| Compound | Space group | Method | Partial DOS of Ca 3d states at EF per eV and Ca atom | Partial DOS of Rh 4d states at EF per eV and Rh atom | Partial DOS of Pd 4d states at EF per eV and Pd atom |
|---|---|---|---|---|---|
| Ca8RhPd2 | Cm, monoclinic | r²SCAN | 0.41 | 0.22 | 0.067 |